Calculated properties

| formula | space group | functional | remark | magnetic moment per atom [μ_B/atom] |
|---|---|---|---|---|
| NaPb2NdS4 | Cmmm, #65 | r2SCAN+rVV10 | 4f moments left out | 0.00 |